First-principles data

Q: What does r2SCAN+SOC give for a (1 1 0)-oriented GePt8 surface (No. 139) (11.7 Å slab)?
A: The DOS within ~0.2 eV of E_F is 1.047 states/eV per atom.

Q: What does AM05 give for a (10-10)-oriented Ca3Mg4 surface (No. 176) (8.1 Å slab)?
A: The DOS within ~0.2 eV of E_F is 0.759 states/eV per atom.

Task: estimate the DFT (PBEsol) result for the (10-11) surface of Ta7Cr6 (R-3m) (4.2 Å film).
Answer: DOS within ~0.2 eV of E_F 1.383 states/eV per atom

Q: What does hybrid DFT (HSE06) give for the (11-20) surface of HgSbAs (P3m1) (21.8 Å film)?
A: The DOS within ~0.2 eV of E_F is 0.166 states/eV per atom.

Q: What does DFT (r2SCAN) give for a (11-20)-oriented MoP4Ta2W surface (No. 187) (6.5 Å slab)?
A: The DOS within ~0.2 eV of E_F is 0.871 states/eV per atom.

Q: What does DFT (r2SCAN) give for the (001) surface of Ta9Nb2 (C2/m) (10.9 Å film)?
A: The DOS within ~0.2 eV of E_F is 1.279 states/eV per atom.

Q: What does DFT (r2SCAN) give for AuCu2Zn (No. 139)?
A: The DOS within ~0.2 eV of E_F is 0.272 states/eV per atom and the average Fermi velocity is 12.14 10⁵ m/s.

Q: What does DFT-LDA give for the (010) surface of VMoAs4 (Cm) (9.8 Å film)?
A: The DOS within ~0.2 eV of E_F is 0.525 states/eV per atom.

Q: What does DFT (PBEsol) give for a (1 1 1)-oriented In3Sn surface (No. 221) (10.8 Å slab) (remark: doubtful)?
A: The DOS within ~0.2 eV of E_F is 0.534 states/eV per atom.

Q: What does mBEEF give for a (10-10)-oriented film of Ca2RhZn3 (ca. 9 Å thick, in the ordered crystal's own setting)?
A: The DOS within ~0.2 eV of E_F is 0.520 states/eV per atom.

Task: estimate the DFT (PBEsol) result for a (1 1 0)-oriented AlMn2Mo surface (No. 225) (6.2 Å slab).
Answer: DOS within ~0.2 eV of E_F 0.894 states/eV per atom, degree of spin polarisation around E_F -14.99 % and maximum site-projected spin moment 2.104 μ_B

Q: What does hybrid DFT (HSE06) give for a (0 0 1)-oriented MnMo5Nb6 surface (No. 71) (6.7 Å slab)?
A: The DOS within ~0.2 eV of E_F is 0.871 states/eV per atom.

Task: estimate the DFT-LDA result for CHf2Ni (No. 63).
Answer: DOS within ~0.2 eV of E_F 0.440 states/eV per atom

Task: estimate the BEEF-vdW result for a (100)-oriented film of Rh8V (~8 Å thick ({110} of the parent cubic lattice), outermost Rh replaced by Ni).
Answer: DOS within ~0.2 eV of E_F 1.466 states/eV per atom, degree of spin polarisation around E_F -7.29 % and maximum site-projected spin moment 0.482 μ_B

Q: What does SCAN+rVV10 give for InAlS2 (I4/mcm)?
A: The DOS within ~0.2 eV of E_F is 0.054 states/eV per atom.

Q: What does TASK give for a (0 1 0)-oriented LaO4Sr surface (No. 8) (4.1 Å slab)?
A: The DOS within ~0.2 eV of E_F is 1.254 states/eV per atom.

Task: estimate the MS-B86bl result for a (11-20)-oriented MoN2Nb surface (No. 194) (7.2 Å slab).
Answer: DOS within ~0.2 eV of E_F 0.610 states/eV per atom

Task: estimate the SOGGA result for a (0 0 1)-oriented CuLaZr surface (No. 63) (4.9 Å slab).
Answer: DOS within ~0.2 eV of E_F 1.575 states/eV per atom

Q: What does DFT (PBEsol) give for a (001)-oriented film of In2PdSc (ca. 11 Å thick, in the ordered crystal's own setting)?
A: The DOS within ~0.2 eV of E_F is 0.611 states/eV per atom.

Q: What does vdW-DF give for the (11-20) surface of Ti4Ru (R-3m) (4.4 Å film)?
A: The DOS within ~0.2 eV of E_F is 1.642 states/eV per atom.

Task: estimate the DFT (PBEsol) result for a (1 1 0)-oriented Al5Ga4Zn surface (No. 10) (4.1 Å slab).
Answer: DOS within ~0.2 eV of E_F 0.436 states/eV per atom

Task: estimate the DFT (PBEsol) result for a (0 1 0)-oriented Al3Ni7 surface (No. 12) (7.3 Å slab).
Answer: DOS within ~0.2 eV of E_F 0.850 states/eV per atom

Task: estimate the mTASK result for a (1 1 1)-oriented L12 Pt3Sn surface (No. 221) (6.9 Å slab).
Answer: DOS within ~0.2 eV of E_F 0.779 states/eV per atom

Q: What does DFT (r2SCAN) give for a (1 0 0)-oriented GeMnSr surface (No. 129) (7.9 Å slab)?
A: The DOS within ~0.2 eV of E_F is 0.546 states/eV per atom, the degree of spin polarisation around E_F is 18.21 % and the maximum site-projected spin moment is 3.170 μ_B.

Task: estimate the DFT (PBEsol) result for a (1 1 0)-oriented S4Sc5Si surface (No. 87) (11.6 Å slab).
Answer: DOS within ~0.2 eV of E_F 0.487 states/eV per atom

Task: estimate the rMS-RPBEl result for a (1 1 1)-oriented In2Rh surface (No. 225) (3.6 Å slab) (remark: doubtful).
Answer: DOS within ~0.2 eV of E_F 0.638 states/eV per atom

Q: What does hybrid DFT (HSE06) give for a (1 0 0)-oriented CoSc5 surface (No. 12) (20.3 Å slab)?
A: The DOS within ~0.2 eV of E_F is 0.870 states/eV per atom.

Q: What does DFT (PBEsol) give for a (001)-oriented film of AuInLa (roughly 12 angstroms thick, using the ordered phase's crystallographic axes, outermost lanthanum atoms replaced by strontium)?
A: The DOS within ~0.2 eV of E_F is 0.735 states/eV per atom.

Q: What does hybrid DFT (HSE06) give for a (0001)-oriented Au2Bi3 surface (No. 194) (13.3 Å slab) (remark: doubtful)?
A: The DOS within ~0.2 eV of E_F is 0.538 states/eV per atom.

Q: What does DFT (r2SCAN) give for the (110) surface of Ti4WRu3 (P4/mmm) (10.8 Å film)?
A: The DOS within ~0.2 eV of E_F is 0.843 states/eV per atom.

Q: What does BEEF-vdW give for a (11-20)-oriented MgPd2Sr surface (No. 166) (13.5 Å slab)?
A: The DOS within ~0.2 eV of E_F is 0.457 states/eV per atom.

Q: What does hybrid DFT (HSE06) give for a (1 1 0)-oriented Ni2Pd2Zn3 surface (No. 166) (10.5 Å slab)?
A: The DOS within ~0.2 eV of E_F is 0.285 states/eV per atom.